First-principles data

## Ti-V-Mo compound TiVMo6 (space group No. 123), Sn incorporated on the vanadium sublattice, on 1 of 4 sublattice sites
DFT (r2SCAN) results
lattice constant a: 4.448 Å
lattice constant c: 6.271 Å
mean distance from the doped site to its 8 nearest neighbours: 2.795 Å
change in volume per atom: 1.446 %